Calculated properties

When Si(OH)F$_{2}$–CH$_{3}$ + NH$_{2}$O⁻(aq) (Si–C cleavage, low-k SiCOH cluster model) (plus 3 explicit H2O, etchant conc. 1 M, proceeding associatively) is calculated with ωB97M-V/C-PCM//B3LYP-D4 (remark: this method missed its lab check), the reactant-complex free energy at 25 °C, referenced to the free reactants is -38.6 kJ/mol, the Gibbs energy of the first transition state relative to the separated reactants (2 Si-O bonds form and H transfer, 25 °C) is 66.6 kJ/mol, the Gibbs energy of the addition intermediate at 25 °C measured from the isolated reactants is 16.3 kJ/mol, the ΔG(isolated reactants → transition state 2) for Si–C cleavage accompanied by H transfer at 25 °C is 82.4 kJ/mol and the G(product complex) − G(separated reactants) at 25 °C is -135.0 kJ/mol.

When the rupture of the Si–F bond on acid (H$_{3}$O⁺) hydrolysis of Si(OH)$_{3}$-F in water (plus 6 explicit H2O, etchant conc. 1 M, proceeding associatively) is calculated with r2SCAN-D4/SMD//B3LYP-D4 (remark: this method missed its lab check; probably too high, as the hydronium must stay beside the bond), the reactant-complex free energy at 25 °C, referenced to the free reactants is 12.7 kJ/mol, the ΔG of TS1 for Si-O bond formation at 25 °C with respect to the separate reactants is 45.5 kJ/mol, the Gibbs free energy at 25 °C of adduct intermediate Int1 referenced to the infinitely separated reactants is 31.2 kJ/mol, the Gibbs energy ΔG of the 2nd intermediate (addition complex) relative to the infinitely separated reactants at 25 °C is 42.1 kJ/mol, the Gibbs energy ΔG at 25 °C of the third TS referenced to the separated reactants (Si–F bond rupture accompanied by 2 hydrogen transfers) is 64.7 kJ/mol and the G(product complex) − G(separated reactants) at 25 °C is 35.7 kJ/mol.

When water attack on the Si-O bond of Si(C$_{6}$H$_{5}$)(OH)$_{2}$-OSiH$_{3}$ that cleaves it with H$_{3}$PO$_{4}$ assistance, in aqueous solution (cluster model of a low-k dielectric or silane monolayer) (plus 3 explicit H2O, etchant conc. 1 M, proceeding associatively) is calculated with ωB97M-V/SMD//B3LYP-D4 (remark: this method missed its lab check), the reactant-complex free energy at 25 °C, referenced to the free reactants is 24.0 kJ/mol, the ΔG of TS1 for Si-O bond formation at 25 °C with respect to the separate reactants is 71.7 kJ/mol, the Gibbs free energy at 25 °C of adduct intermediate Int1 referenced to the infinitely separated reactants is 63.1 kJ/mol, the Gibbs energy ΔG of the 2nd intermediate (addition complex) relative to the infinitely separated reactants at 25 °C is 87.7 kJ/mol and the G(product complex) − G(separated reactants) at 25 °C is 35.8 kJ/mol.

When Si-C bond oxidation in Si(OH)F$_{2}$-CH$_{3}$ (cluster model of a low-k organosilicate) by peracetic acid, aqueous phase (with 3 extra water molecules treated explicitly, 1 mol L⁻¹ etchant, oxidation via a multistep mechanism) is calculated with r2SCAN-D4/SMD//B3LYP-D4 (remark: this method missed its lab check), the reactant-complex free energy at 25 °C, referenced to the free reactants is 16.8 kJ/mol, the Gibbs energy of the first transition state relative to the separated reactants (2 Si-O bonds form and 3 H transfers, 25 °C) is 85.5 kJ/mol, the Gibbs energy of the addition intermediate at 25 °C measured from the isolated reactants is 48.0 kJ/mol, the Gibbs energy of the second transition state relative to the separated reactants (C-O forms, Si-C breaks and O-O breaks, 25 °C) is 78.6 kJ/mol and the G(product complex) − G(separated reactants) at 25 °C is -312.8 kJ/mol.

We ran PBE0-D3(BJ)/SMD//B3LYP-D4 on scission of the silicon–oxygen bond of Si(OH)$_{3}$-OB(OH)$_{2}$, a cluster model of borosilicate glass, by HF plus H$_{3}$PO$_{4}$ in water (3 more waters included explicitly, 1 mol dm⁻³ etchant with its components already associated, proceeds associatively) (remark: this method missed its lab check) and found that its reactant-complex free energy at 25 °C, referenced to the free reactants is 13.0 kJ/mol, its ΔG$_{TS1}$ vs. isolated reactants (Si–F bond making plus 2 H transfers, T = 25 °C) is 63.7 kJ/mol, its Gibbs free energy at 25 °C of adduct intermediate Int1 referenced to the infinitely separated reactants is 19.8 kJ/mol, its ΔG‡(TS2, H transfer) measured from the separated reactants at 25 °C is 27.6 kJ/mol, its Gibbs energy ΔG of the 2nd intermediate (addition complex) relative to the infinitely separated reactants at 25 °C is 14.4 kJ/mol and its free energy of adduct intermediate IM3 with respect to the isolated reactants at 25 °C is 18.4 kJ/mol.

We ran LC-ωPBE-D3(BJ)/SMD//B3LYP-D4 on the aqueous cleavage of the Si-N bond of Si(NH2)2F-N(SiH3)2 (a cluster model of silicon nitride) by HO2⁻ (keeping its O-O bond) (3 further explicit waters, etchant at 1 mol/L, associative path) (remark: this method missed its lab check) and found that its reactant-complex free energy at 25 °C, referenced to the free reactants is 16.0 kJ/mol, its ΔG at 25 °C from the separated reactants to the first transition state (Si–O bond formation with hydrogen transfer) is 38.8 kJ/mol, its Gibbs free energy at 25 °C of adduct intermediate Int1 referenced to the infinitely separated reactants is -8.2 kJ/mol, its ΔG‡(TS2, H transfer) measured from the separated reactants at 25 °C is 1.0 kJ/mol, its Gibbs energy ΔG of the 2nd intermediate (addition complex) relative to the infinitely separated reactants at 25 °C is -7.6 kJ/mol and its relative Gibbs energy of transition state 3 (Si-O formation and 2 H transfers, separated reactants = 0, 25 °C) is 36.0 kJ/mol.

When Si-Ge bond breaking by HF$_{2}$⁻(aq) in SiGe modeled as a SiH$_{2}$(GeH$_{3}$)-GeH$_{3}$ cluster (plus 4 explicit H2O, etchant conc. 1 M, proceeding associatively) is calculated with PBE0-D3(BJ)/SMD//B3LYP-D4 (remark: this method missed its lab check), the reactant-complex free energy at 25 °C, referenced to the free reactants is 26.5 kJ/mol, the ΔG$_{TS1}$ vs. isolated reactants (Si–F bond making plus 2 H transfers, T = 25 °C) is 65.9 kJ/mol, the Gibbs free energy at 25 °C of adduct intermediate Int1 referenced to the infinitely separated reactants is 50.0 kJ/mol, the ΔG(separated reactants → Int2) at 25 °C, with the bond cleaved and a new substituent on the central atom is 80.7 kJ/mol, the relative Gibbs energy of transition state 3 (Si-F formation and 2 H transfers, separated reactants = 0, 25 °C) is 91.1 kJ/mol and the ΔG(isolated reactants → IM3) at 25 °C (bond broken and new group on the center in IM3) is 74.7 kJ/mol.

We ran ωB97M-V/C-PCM//B3LYP-D4 on the aqueous oxidation of the Ge-Ge bond of GeH2(GeH3)-GeH3 (a cluster model of germanium) by HO2⁻ (no further explicit waters, etchant at 1 mol/L, one-step oxidation) (remark: this method missed its lab check; with so few waters the separated reactants lie too high, so the etchant seems too reactive) and found that its reactant-complex free energy at 25 °C, referenced to the free reactants is 29.0 kJ/mol, its Gibbs free energy of activation from the separated reactants, 2 × Ge–O formed, Ge–Ge and O–O broken, T = 25 °C is 55.2 kJ/mol and its G(product complex) − G(separated reactants) at 25 °C is -336.7 kJ/mol.

When Si-H bond cleavage in SiH(GeH$_{3}$)(OH)-H (a cluster model of SiGe) by F⁻ in aqueous solution (plus 3 explicit H2O, etchant conc. 1 M, proceeding associatively) is calculated with r2SCAN-D4/SMD//B3LYP-D4 (remark: this method missed its lab check), the reactant-complex free energy at 25 °C, referenced to the free reactants is 9.1 kJ/mol, the Gibbs free energy at 25 °C of adduct intermediate Int1 referenced to the infinitely separated reactants is 29.6 kJ/mol, the ΔG(separated reactants → Int2) at 25 °C, with the bond cleaved and a new substituent on the central atom is 65.6 kJ/mol, the free energy at 25 °C of the third activated complex (2 hydrogen transfers) with the separated reactants taken as zero is 60.4 kJ/mol and the G(product complex) − G(separated reactants) at 25 °C is -55.2 kJ/mol.

We ran r2SCAN-D4/SMD//B3LYP-D4 on the Si-H cleavage reaction between the HF$_{2}$⁻ anion and SiGeSn in aqueous media (cluster model: Si(SiH$_{3}$)(SnH$_{3}$)(OH)-H) (plus 3 explicit H2O, etchant conc. 1 M, proceeding associatively) (remark: this method missed its lab check) and found that its reactant-complex free energy at 25 °C, referenced to the free reactants is 11.2 kJ/mol, its ΔG of TS1 for Si-F bond formation at 25 °C with respect to the separate reactants is 51.3 kJ/mol, its Gibbs energy of the addition intermediate at 25 °C measured from the isolated reactants is 16.5 kJ/mol, its Gibbs free energy ΔG at 25 °C of the second transition state, in which the Si–H bond breaks and hydrogen is transferred, referenced to infinitely separated reactants is 38.5 kJ/mol and its G(product complex) − G(separated reactants) at 25 °C is -66.9 kJ/mol.

When the aqueous cleavage of the Ta-O bond of TaO(OH)2-OTaO(OH)2 (a cluster model of Ta2O5) by H3PO4 (6 further explicit waters, etchant at 1 mol/L, a path on which the metal first binds the new group) is calculated with ωB97M-V/SMD//B3LYP-D4 (remark: this method missed its lab check; includes the metal's uptake of water; the metal may hold too few waters; forms with a further bridge, which can be much lower, were left out), the reactant-complex free energy at 25 °C, referenced to the free reactants is -121.7 kJ/mol, the ΔG of TS1 for Ta-O bond formation at 25 °C with respect to the separate reactants is -81.8 kJ/mol, the ΔG of the first intermediate (bond unbroken, new non-aqua ligand on the metal) vs. separated reactants at 25 °C is -143.9 kJ/mol, the free energy of intermediate 2, with the bond unbroken and a new non-aqua ligand on the metal centre, relative to the isolated reactants at 25 °C is -112.6 kJ/mol, the ΔG(separated reactants → Int3, 25 °C) with the bond unbroken and a new metal-bound group other than H₂O is -85.5 kJ/mol and the ΔG$_{TS4}$ relative to the sum of the isolated reactants (Ta-O scission, T = 25 °C) is -77.2 kJ/mol.

We ran ωB97M-V/C-PCM//B3LYP-D4 on Ge-O bond breaking by acid hydrolysis (H$_{3}$O⁺, aqueous) in the Ge(OGeH$_{3}$)$_{2}$(OH)-OGeH$_{3}$ cluster model of GeO$_{2}$ (plus 3 explicit H2O, etchant conc. 1 M, proceeding associatively) (remark: this method missed its lab check; probably too high, as the hydronium must stay beside the bond) and found that its reactant-complex free energy at 25 °C, referenced to the free reactants is 37.9 kJ/mol, its ΔG at 25 °C from the separated reactants to the first transition state (Ge–O bond formation with hydrogen transfer) is 37.0 kJ/mol, its Gibbs free energy at 25 °C of adduct intermediate Int1 referenced to the infinitely separated reactants is 33.8 kJ/mol, its Gibbs energy ΔG of the 2nd intermediate (addition complex) relative to the infinitely separated reactants at 25 °C is 40.5 kJ/mol, its free energy of adduct intermediate IM3 with respect to the isolated reactants at 25 °C is 52.1 kJ/mol and its Gibbs free energy change from the separated reactants to the fourth intermediate (an adduct) at 25 °C is 45.2 kJ/mol.